DFT results

compound, symmetry, case, theory, result
NdBiHf2O7, Cc, temperature: 300, DFT-r2SCAN, share of the heat-carrying phonons' scattering that is by four-phonon collisions at 300 K by the Boltzmann equation in r2SCAN 19.7 %; free path beyond which half of the heat is carried at 300 K by the Boltzmann equation in r2SCAN 12.3 nm
FeAl4N5, "I-4, No. 82", temperature: 300, DFT-r2SCAN, share of the heat-carrying phonons' scattering that is by four-phonon collisions at 300 K by the Boltzmann equation in r2SCAN 1.9 %; free path beyond which half of the heat is carried at 300 K by the Boltzmann equation in r2SCAN 306.5 nm
Pt2SnSb2Te, P21, temperature: 300, r2SCAN+rVV10, share of the heat-carrying phonons' scattering that is by four-phonon collisions at 300 K by the Boltzmann equation in r2SCAN 3.5 %; free path beyond which half of the heat is carried at 300 K by the Boltzmann equation in r2SCAN 118.7 nm
potassium metagallate, "Pbca, No. 61", temperature: 300, DFT-r2SCAN, share of the heat-carrying phonons' scattering that is by four-phonon collisions at 300 K by the Boltzmann equation in r2SCAN 28.2 %; free path beyond which half of the heat is carried at 300 K by the Boltzmann equation in r2SCAN 7.9 nm
BaNi3O6, "C2/m, No. 12", temperature: 300, DFT-r2SCAN, share of the heat-carrying phonons' scattering that is by four-phonon collisions at 300 K by the Boltzmann equation in r2SCAN 7.0 %; free path beyond which half of the heat is carried at 300 K by the Boltzmann equation in r2SCAN 24.6 nm
Na2CaTi3W3FeCo5As9, "Cm, No. 8", temperature: 300, DFT-r2SCAN, share of the heat-carrying phonons' scattering that is by four-phonon collisions at 300 K by the Boltzmann equation in r2SCAN 4.1 %; free path beyond which half of the heat is carried at 300 K by the Boltzmann equation in r2SCAN 35.8 nm
Ru4Os5Ga3Al3Si9, P-1, temperature: 300, DFT-r2SCAN, share of the heat-carrying phonons' scattering that is by four-phonon collisions at 300 K by the Boltzmann equation in r2SCAN 6.0 %; free path beyond which half of the heat is carried at 300 K by the Boltzmann equation in r2SCAN 64.2 nm
Cu3Au3Ta2Se8, R3m, temperature: 300, DFT-r2SCAN, share of the heat-carrying phonons' scattering that is by four-phonon collisions at 300 K by the Boltzmann equation in r2SCAN 38.2 %; free path beyond which half of the heat is carried at 300 K by the Boltzmann equation in r2SCAN 11.6 nm
Be3CoS4, "I-42m, No. 121", temperature: 300, DFT-r2SCAN, share of the heat-carrying phonons' scattering that is by four-phonon collisions at 300 K by the Boltzmann equation in r2SCAN 4.7 %; free path beyond which half of the heat is carried at 300 K by the Boltzmann equation in r2SCAN 207.2 nm
Zn3CoS4, I-42m, temperature: 300, DFT-r2SCAN, share of the heat-carrying phonons' scattering that is by four-phonon collisions at 300 K by the Boltzmann equation in r2SCAN 20.3 %; free path beyond which half of the heat is carried at 300 K by the Boltzmann equation in r2SCAN 394.2 nm
vanadium monosulfide, "P6_3/mmc, No. 194", temperature: 300, DFT-r2SCAN, share of the heat-carrying phonons' scattering that is by four-phonon collisions at 300 K by the Boltzmann equation in r2SCAN 5.0 %; free path beyond which half of the heat is carried at 300 K by the Boltzmann equation in r2SCAN 63.3 nm; rise in the lattice thermal conductivity in r2SCAN at 300 K with one isotope of each element 0.4 %
Lu6TcO12, R-3, temperature: 300, DFT-r2SCAN, share of the heat-carrying phonons' scattering that is by four-phonon collisions at 300 K by the Boltzmann equation in r2SCAN 22.1 %; free path beyond which half of the heat is carried at 300 K by the Boltzmann equation in r2SCAN 18.2 nm
InCrS3, R-3, temperature: 300, DFT-r2SCAN, share of the heat-carrying phonons' scattering that is by four-phonon collisions at 300 K by the Boltzmann equation in r2SCAN 5.9 %; free path beyond which half of the heat is carried at 300 K by the Boltzmann equation in r2SCAN 93.8 nm
Zn5Ga20O2N22, "Imm2, No. 44", temperature: 300, DFT-r2SCAN, share of the heat-carrying phonons' scattering that is by four-phonon collisions at 300 K by the Boltzmann equation in r2SCAN 4.9 %; free path beyond which half of the heat is carried at 300 K by the Boltzmann equation in r2SCAN 220.9 nm
Be4VS5, "P3m1, No. 156", "temperature: 300, grain: 20", r2SCAN+rVV10, share of the heat-carrying phonons' scattering that is by four-phonon collisions at 300 K by the Boltzmann equation in r2SCAN 10.3 %; free path beyond which half of the heat is carried at 300 K by the Boltzmann equation in r2SCAN 27.9 nm
Sr2EuMgSi2O8, "P2_1/c, No. 14", temperature: 300, DFT-r2SCAN, share of the heat-carrying phonons' scattering that is by four-phonon collisions at 300 K by the Boltzmann equation in r2SCAN 18.1 %; free path beyond which half of the heat is carried at 300 K by the Boltzmann equation in r2SCAN 2.9 nm
BeAlB, "F-43m, No. 216", temperature: 300, DFT-r2SCAN, share of the heat-carrying phonons' scattering that is by four-phonon collisions at 300 K by the Boltzmann equation in r2SCAN 4.8 %; free path beyond which half of the heat is carried at 300 K by the Boltzmann equation in r2SCAN 68.3 nm; rise in the lattice thermal conductivity in r2SCAN at 300 K with one isotope of each element 1.5 %
PdSe, P42/m, "temperature: 300, grain: 50", DFT-r2SCAN, share of the heat-carrying phonons' scattering that is by four-phonon collisions at 300 K by the Boltzmann equation in r2SCAN 12.4 %; free path beyond which half of the heat is carried at 300 K by the Boltzmann equation in r2SCAN 103.6 nm; share of the lattice thermal conductivity in r2SCAN at 300 K that is left in grains of 50 nm 39 %
Ge9O3N10, P63/m, temperature: 300, DFT-r2SCAN, share of the heat-carrying phonons' scattering that is by four-phonon collisions at 300 K by the Boltzmann equation in r2SCAN 6.4 %; free path beyond which half of the heat is carried at 300 K by the Boltzmann equation in r2SCAN 66.3 nm
CdMnS2, "P3m1, No. 156", temperature: 300, DFT-r2SCAN, share of the heat-carrying phonons' scattering that is by four-phonon collisions at 300 K by the Boltzmann equation in r2SCAN 25.6 %; free path beyond which half of the heat is carried at 300 K by the Boltzmann equation in r2SCAN 99.4 nm
PtSe, P42/mbc, temperature: 300, DFT-r2SCAN, share of the heat-carrying phonons' scattering that is by four-phonon collisions at 300 K by the Boltzmann equation in r2SCAN 8.9 %; free path beyond which half of the heat is carried at 300 K by the Boltzmann equation in r2SCAN 187.3 nm
PbNd3Sn3TaO14, P3121, temperature: 300, DFT-r2SCAN, share of the heat-carrying phonons' scattering that is by four-phonon collisions at 300 K by the Boltzmann equation in r2SCAN 12.0 %; free path beyond which half of the heat is carried at 300 K by the Boltzmann equation in r2SCAN 46.3 nm
HgAsP, "P4_12_12, No. 92", temperature: 300, DFT-r2SCAN, share of the heat-carrying phonons' scattering that is by four-phonon collisions at 300 K by the Boltzmann equation in r2SCAN 19.3 %; free path beyond which half of the heat is carried at 300 K by the Boltzmann equation in r2SCAN 58.2 nm